Simulation summary

α-AlF3(01-12) with one added AlF3 unit, added Al atom (originally bonded to 5 F) carrying 3 HCOO (the surface has 3 F fewer), 1.92 nm² cell by r²SCAN+rVV10 (remark: a state may be metastable) → Bader charge of the Al atom 2.63 e, total Bader charge of the ligands -2.55 e, outward displacement of the Al atom 0.68 Å, length of the Al atom's shortest bond to the surface 1.81 Å, number of the Al atom's remaining bonds to the surface 2
amorphous Al2O3 with 7.2×10¹⁴ F atoms/cm², top Al atom (originally bonded to 2 O and 2 F) carrying 3 OCH3 (the surface has 3 F fewer), 1.11 nm^2 surface supercell by r²SCAN+rVV10 (remark: a state may be metastable; one patch of a glass that a learned potential made; the surface is metastable, as it has a lower form) → Bader charge of the Al atom 2.58 e, total Bader charge of the ligands -2.58 e, outward displacement of the Al atom 0.68 Å, length of the Al atom's shortest bond to the surface 1.75 Å, number of the Al atom's remaining bonds to the surface 1